compound, functional, remark, closest W separation at the energetically most favourable adsorption site [Å], z_ad − z_top(clean) at the lowest-energy site [Å], q_Bader at the most stable adsorption site [e], size of the adatom's Hirshfeld spin moment at its lowest-energy binding site [μB]
"a single Bi adatom on bare tetragonal W2N(001), of the β-Mo2N type", rev-vdW-DF2, "the surface is metastable, as it has a lower form", 2.94, 1.85, -0.23, 0.00
isolated Pt adatom on W(110) under 1.5% biaxial tensile strain, r2SCAN+rVV10, -, 2.52, 1.87, -0.83, 0.00